First-principles data

formula, symmetry, case, method, remark, result, expt.
Pd2Cu13, P-1, +1.5% biaxial strain in the (001) plane, HISS, -, electronic density of states near the Fermi level (within about 0.4 eV) 0.228 states/eV per atom, -
CoPtSe4, "C2/m, no. 12", -, r2SCAN+rVV10, -, crystal density 8.267 g/cm³; nearest-neighbor distance averaged over all atoms 2.402 Å; a 10.04 Å; cell parameter along the b axis 14.52 Å; unit-cell edge length c 8.016 Å; β (conventional cell) 128.4 °, -
SnGeSe2, P21/c, -, TPSS, doubtful: it includes the strain energy of another functional's geometry, heat of formation -0.4 eV atom⁻¹, -
MnFe2SiGe, "Pmma, no. 51", -, PBEsol, -, total magnetic moment per atom 0.9 μ_B/atom, -
C14H12Ag2F6N4S4, "P-1, no. 2", -, rVV10, -, min. optical phonon freq. at Γ (imag. as negative) 33.20 1/cm, -
Zr2GaB, "R-3m, no. 166", -, PBEsol, -, V/N 17 Å3/atom, -
CoCrH6, R-3, -, r2SCAN, -, strong optical absorption onset E_onset at 10 μm⁻¹ 1.324 eV; optical reflectivity at a wavelength of 589 nm 37.46 %; refractive index n (λ = 589 nm) 3.414; k (589 nm) 1.534; refractive index n (λ = 193 nm) 1.833; k (193 nm) 1.877, -
Sn3CdS4, "Pm-3m, no. 221", biaxially strained by -2.4% in the (001) plane, LDA, -, V/N 21 Å3/atom, -
pyrite-type PbO2, -, "+1% (001) biaxial strain, out-of-plane dimension fixed", r2SCAN, -, nearest-neighbor distance averaged over all atoms 2.202 Å; d_min(Pb–first shell) 2.202 Å; d_max from Pb to its first coordination shell 2.216 Å, -
Nb3B4, "Immm, no. 71", -, HSE06, -, calculated band gap 0.0 eV, "band gap = 0 eV (metallic, no gap)"
Ni8AuInSn2, P3m1, -, r2SCAN, -, V/N 13 Å3/atom, -
PdAgCuO4, "Imma, no. 74", -, PBEsol, -, electronic density of states near the Fermi level (within about 0.4 eV) 0.481 states/eV per atom, -